Simulation summary

[RPBE//rev-vdW-DF2] scission of surface-bound MoO2(CH3)Br into surface-bound MoO2Br and CH3 on Mo(110): activation barrier from the adsorbed reactant = 0.41 eV
[CCSD(T)//ωB97X-D3(BJ)] gas-phase ion-pair formation e⁻ + InH2(OMe) → InH2⁺ + OCH3⁻ + e⁻ (remark: not checked against measurements): thermochemical threshold energy at 0 K = 8.56 eV
[LDA] rutile TiO2 with 1 Ti replaced by Al and 1 interstitial hydrogen in a supercell of 8 formula units, lowest arrangement found, (110) film clamped to the lattice of RuO2, space group P1, the ideal rutile cell's axes a ≤ b (remark: the same calculation in PBEsol on the r2SCAN+rVV10 structure missed its lab check): optical permittivity along a = 6.63, optical permittivity along b = 6.75, optical permittivity along c = 7.32
[scalar-relativistic r2SCAN] free pair of neutral copper and cesium atoms, lowest electronic state found, positive if the Cs end is positive: dipole moment (0.8 Å apart) = 1.09 D, dipole moment (0.9 Å apart) = 2.02 D, dipole moment (1 Å apart) = 3.49 D, dipole moment (1.1 Å apart) = 4.61 D, dipole moment (1.2 Å apart) = 5.33 D, dipole moment (1.3 Å apart) = 5.78 D
[transition-state theory on optB88-vdW//r2SCAN+rVV10] amorphous Ta2O5 with 4.7 OH per nm², reaction C5H13O3Si* + H* → C5H14O3Si at a full inhibitor layer of trimethoxy(propyl)silane (bound by Si(nPr)(OMe)3 + H* → SiC5H13O2* + CH4O; 1.6 per nm²), 1.27 nm² cell (remark: r2SCAN+rVV10 missed its lab check on layers' densities and losses; one patch of a glass that a learned potential made; other bonds change too; the slab has a lower form): Arrhenius activation energy of desorption of the gaseous product (250 °C) = 1.92 eV, log10 of the rate constant of desorption of the gaseous product in s⁻¹ (250 °C) = 2.7
[r2SCAN molecular dynamics] molybdenum disulphide (MoS2), recoiling S atom, 2H polytype, bonded to 3 Mo, 150-atom cell at 0 K, at r2SCAN+rVV10's lattice, kicked about 3° off [000-1], 128° from pointing at a bonded neighbour, on a line that passes 0.2 Å from the Mo atom 4.7 Å ahead (remark: not checked against measurements): threshold displacement energy (for any lasting damage) = 7.93 eV
[optB88-vdW//PBE0-D3(BJ)] gas-phase reaction AlH2Cp → AlHCp + H (remark: not checked against measurements): reaction enthalpy at 298 K = 322.8 kJ/mol
[transition-state theory on HSE06-D3(BJ)//r2SCAN+rVV10] (101) face of low cristobalite (SiO2) bearing 4.9 F atoms per nm², etch step (*O)3SiF + ClF3(g) → (*O)2SiF2 + *OClF2 (ClF3 breaking the Si-O back bond), 1.63 nm² cell (remark: r2SCAN+rVV10 missed its lab check on barriers; a lower path may exist): log10 of the rate of crossing the barrier in s⁻¹ (from the gas at 1 Torr, per free site, 25 °C) = -12.8, log10 of the rate of crossing the barrier in s⁻¹ (from the gas at 1 Torr, per free site, 250 °C) = -7.0, log10 of the rate of crossing the barrier in s⁻¹ (from the gas at 1 Torr, per free site, 600 °C) = -3.8, log10 of the rate constant of crossing the barrier in s⁻¹ (from the adsorbed state, 25 °C) = -5.0, log10 of the rate constant of crossing the barrier in s⁻¹ (from the adsorbed state, 250 °C) = 2.0
[scalar-relativistic LDA] free pair of neutral phosphorus and selenium atoms, lowest electronic state found, relative to the separate atoms (remark: not checked against measurements): interaction energy (1.8 Å apart) = -4.098 eV, interaction energy (2 Å apart) = -5.116 eV
[RPBE ΔSCF on r2SCAN+rVV10 geometries] uncovered (111) face of iridium, C atom (bonded to H and 2 C, and to Ir of the surface; one of 2 alike) of intact adsorbed pyrrole, coverage 0.98 per nm² (remark: not checked against measurements): core-level C 1s binding-energy shift (relative to C bonded to H and 2 C in gaseous pyrrole, after adding the adsorbate-free surface's work function) = 0.11 eV
[LDA] antipolar orthorhombic (Pbca) ZrO2 with Ba on 3.12% of the cation sites and compensating vacancies on 1.56% of the O sites, clamped to the polar phase's (111) plane at -1% biaxial strain, in its own lowest orientation, one quasi-random Zr31BaO63 cell (remark: not checked against measurements): energy relative to the polar Pca21 film = -18.5 meV per formula unit
[r2SCAN-D4//ωB97X-D3(BJ)] dissociation of SiHFI into SiHF and I in the gas phase (remark: not checked against measurements): bond dissociation energy at 0 K = 2.28 eV
[r2SCAN] N at the coincidence interface of Rh(111) with Ti-terminated TiN(111), one solute atom per 1.00 nm², matched at 16:13 surface cells, rotated by 13.9°, TiN strained by -0.4% and -0.4% (remark: not checked against measurements; an idealized interface, with no sites tried inside the TiN; the conductor would break within itself first): free-surface segregation energy from an interstitial site in bulk Rh (negative if bound) (solute on the Rh fracture surface) = -2.24 eV
[ωB97M-V//ωB97X-D3(BJ)] gas-phase ion-pair formation e⁻ + BCl(OEt) → B(OEt)⁺ + Cl⁻ + e⁻ (remark: not checked against measurements): thermochemical threshold energy at 0 K = 8.29 eV
[r2SCAN+rVV10//rev-vdW-DF2] SiClF/CoSi2(110) with mixed Co/Si termination (remark: the same calculation in rev-vdW-DF2 missed its lab check): formation energy (against HF(g), SiH4(g), HCl(g) and H2(g)) = -2.92 eV
[HSE06 ΔSCF] SiO2/GaN system (polar GaN orientations), Si atom (bonded to 3 O at 1.61 to 1.65 Å and 1 Si at 2.42 Å; 1.4 Å from the defect's centre; 5.1 Å into the amorphous SiO2 from the interface at the Ga face (0001) of GaN) at an O vacancy (charge 0; 4.4 Å into the amorphous SiO2 from the interface at the Ga face (0001) of GaN) in a stack (remark: atoms' shifts narrowly missed their lab check; one small model of the interface; the frozen core made Si's shifts 12% too large in test molecules): core-level Si 2p binding-energy shift (relative to the same atom without the defect) = -0.67 eV
[r2SCAN+rVV10] bilayer of α-In2Se3-type In2S3 (fourfold side down) in AbBcA BaAcB stacking, sites lettered from the bottom, anions in capitals (remark: rough, as the gap is nearly or fully closed; a layer's own planes slip at some shifts, so it may keep its form only by symmetry): interlayer spacing between the facing atomic planes = 3.008 Å, interlayer shear mode of rigid layers = 15.0 cm-1, interlayer breathing mode of rigid layers = 25.8 cm-1
[RPBE ΔSCF on r2SCAN+rVV10 geometries] bare Pnma-NiSi(010) (shortest cell edge along b), C atom (in C3H10AlN; bonded to 3 H and N; one of 3 alike) of reacted AlH3(NMe3) (split into C3H11AlN (on Ni and Si) and H (on Si)), coverage 0.89 per nm² (remark: its lab check passed, but had no case like this; the thin slab distorts; the surface is metastable, as it has a lower form; other products may be lower; the hole is probably overscreened in this small cell): core-level C 1s binding energy (from the Fermi level, calibrated to one measured line) = 286.93 eV
[r2SCAN+rVV10] isolated Ru adatom on a monolayer of Ni grown pseudomorphically on Ru(0001) (remark: this method missed its lab check on metal adatoms; the adatom is metastable, as it's lower once it enters or rearranges the surface; it's partly embedded in the top layer; the program warned about an electronic state; the added element's arrangement is assumed): adsorption energy from the free atom (negative if bound) = -5.072 eV
[r2SCAN] copper (Cu) [Fm-3m], Al-C pair (Al on Cu's site and interstitial C), 108-site supercell, 4.04 Å apart, sharing 1 host neighbour, C beside 6 Cu (remark: not checked against measurements; may not be converged with the k-mesh): binding energy (positive if they attract) = 0.012 eV
[HSE06+rVV10 on r2SCAN+rVV10 geometries] one Y atom on free-standing pristine monolayer 1T-SnS2 (remark: not checked against measurements; a lower path may be missing): barrier to pass through the sheet from its deepest site = 3.97 eV
[rev-vdW-DF2//r2SCAN+rVV10] initially bare α-Al2O3(0001) with 0.7 × 10¹⁴ O atoms/cm² each replaced by 2 Br, reaction O(surface) + 2 HBr(g) → 2 Br(surface) + H2O(g), 1.37 nm² cell (remark: not checked against measurements): mean reaction energy (from zero up to this coverage) = -1.67 eV
[LAK ΔSCF on r2SCAN geometries] amorphous InGaZnO4, Ga atom (neighbours O at 1.82, 1.84, 1.86 and 1.92 Å; nearest metal Ga at 2.82 Å), defect-free, quenched sample 3 (remark: not checked against measurements; a learned potential made the glass): core-level Ga 2p binding-energy shift (relative to its element's mean in the defect-free film) = -0.28 eV
[r2SCAN] O-vacancy defect near the interface of an amorphous SiO2 film on amorphous InGaZnO4 (model #2), 0.5 Å into the amorphous InGaZnO4 from interface 1 (remark: one site in one model; one charge is only metastable; the glass itself may hold the carrier; includes a wider rearrangement of the stack; the same calculation in HSE06 missed its lab check): transition level above valence band of amorphous InGaZnO4 (+1/0) = 1.67 eV
[harmonic transition-state theory on RPBE//rev-vdW-DF2] the reaction CH3N(C)CH2* + O* → CH3N(C)CH* + OH* on W(110): log10 of the forward rate constant in s⁻¹ (200 °C, per site at unit coverages) = -2.9, log10 of the forward rate constant in s⁻¹ (300 °C, per site at unit coverages) = -0.1, log10 of the forward rate constant in s⁻¹ (400 °C, per site at unit coverages) = 1.9, log10 of the backward rate constant in s⁻¹ (300 °C, per site at unit coverages) = 7.4
[ωB97M-V//r2SCAN+rVV10] SiMe3(OH) adsorbed on bare Si(100), with buckled dimers (p(2×2)), coverage 0.85 per nm², reacted: split into SiC3H9 (on Si) and OH (on Si), 1 Si-O bond opened (remark: the same calculation in r2SCAN+rVV10 missed its lab check; other products may be lower): reactive adsorption energy from the gas (negative if exothermic) = -2.36 eV
[PW6B95-D3(BJ)//ωB97X-D3(BJ)] gas-phase oxidative addition Ru(C2H5)Cp(CO) + CH4 → RuH(C2H5)(CH3)Cp(CO) (remark: the same calculation in ωB97M-V missed its lab check on transition metals' reaction enthalpies): reaction enthalpy at 298 K = 72.9 kJ/mol
[B2GP-PLYP-D3(BJ)//ωB97X-D3(BJ)] gaseous SiMe2F, name: fluorodimethylsilicon (remark: not checked against measurements): vertical ionization energy = 7.93 eV, adiabatic ionization energy = 6.72 eV, vertical electron affinity = 0.45 eV, anion vertical detachment energy = 1.63 eV
[optB88-vdW//r2SCAN+rVV10] a-TiO2 with a surface OH coverage of 4.1 per nm², reaction MoCl5 → MoCl4* + Cl* at a full inhibitor layer of bis(dimethylamino)dimethylsilane (bound by SiMe2(NMe2)2 + H* → SiC4H12N* + C2H7N; 2.0 per nm²), 1.46 nm² cell (remark: not checked against measurements; in the adsorbed product the ligand only bridges to the surface; one patch of a glass that a learned potential made): reaction energy (from the separated reactants to the adsorbed products) = -0.83 eV
[LAK + Boltzmann transport with a constant mean free path] BaIrP [P2_13], r2SCAN structure (remark: the same calculation in r2SCAN missed its lab check): apparent carrier density from the size of the mean Hall coefficient at 295 K = 0.651 ×10²² cm⁻³, Hall mobility at 295 K per nm of mean free path = 2.51 cm²/(V s)
[rev-vdW-DF2] Co5 cluster adsorbed on monolayer MoSe2, lowest form found, unreacted with the surface (remark: the same calculation in r2SCAN+rVV10 missed its lab check; rests on an intact structure that is metastable against reacting with the surface): binding energy per atom against isolated adatoms (positive if bound) = 0.74 eV, energy to detach one atom as an isolated adatom = 1.05 eV, energy per atom relative to the bulk metal = 2.11 eV, binding energy per atom against free atoms (positive if bound) = 3.06 eV, energy to split into adsorbed clusters of 3 and 2 atoms = 1.65 eV
[r2SCAN + T-matrix and Boltzmann transport] cubic aluminum phosphide, H_i, charge +1, no free-carrier scattering, 1e20 defects/cm³ (remark: this method missed its lab check on dopants that give free carriers; the defect's scattering is probably a little low; rough, as an atom is too loosely held to be harmonic): mean phonon-defect scattering rate from the force-constant change alone (1 THz) = 9.7 ns⁻¹, mean phonon-defect scattering rate from the force-constant change alone (1.5 THz) = 350 ns⁻¹, mean phonon-defect scattering rate from the force-constant change alone (2 THz) = 350 ns⁻¹, mean phonon-defect scattering rate from the force-constant change alone (3 THz) = 64 ns⁻¹, mean phonon-defect scattering rate from the force-constant change alone (4 THz) = 76 ns⁻¹, mean phonon-defect scattering rate from the force-constant change alone (6 THz) = 53 ns⁻¹